KNaTi2Te4 in P-3m1 / r²SCAN / ρ: 4.82 g/cm^3 / E_hull (compound itself excluded from the hull): 12 meV atom⁻¹ / cohesive energy: 3.56 eV atom⁻¹
Mo2Be17 in R-3m, #166 / r²SCAN / ρ: 3.54 g/cm^3 / E_hull (compound itself excluded from the hull): 9 meV atom⁻¹ / cohesive energy: 4.14 eV atom⁻¹ / N(E_F): 0.30 per eV per atom
CsMn2SbBr2 in P222 / r2SCAN+rVV10 / ρ: 4.72 g/cm^3 / E_hull (compound itself excluded from the hull): 88 meV atom⁻¹ / cohesive energy: 3.26 eV atom⁻¹ / N(E_F): 0.01 per eV per atom
Nb4Ge3 in I222, #23 / r²SCAN / ρ: 8.37 g/cm^3 / E_hull (compound itself excluded from the hull): 24 meV atom⁻¹ / cohesive energy: 5.83 eV atom⁻¹ / N(E_F): 0.53 per eV per atom